Simulation summary

HISS run on interstitial O near the interface of SiO2 on Si0.75Ge0.25(110) strained to Si, 0.3 Å into the amorphous SiO2 from interface 1, bonded to 2 Si at charge 0 (remark: one site in one model; shallow levels aren't counted; the defect moves or rebonds away from this site) finished: stable charge from the valence band maximum to the conduction band minimum of Si0.75Ge0.25 = 0.00 e